DFT results

At the DD-RSH-CAM level, rhodium at the boron position in h-boron nitride (P6₃/mmc) shows a distance from the Rh atom to its nearest neighbour, N (charge -1) of 1.95 Å, a displacement of the Rh atom from the lattice site (charge -1) of 1.26 Å, a distance from the Rh atom to its nearest neighbour, N (charge -2) of 2.06 Å, a displacement of the Rh atom from the lattice site (charge -2) of 1.34 Å, a distance from the Rh atom to its nearest neighbour, N (charge -3) of 2.07 Å and a displacement of the Rh atom from the lattice site (charge -3) of 1.03 Å.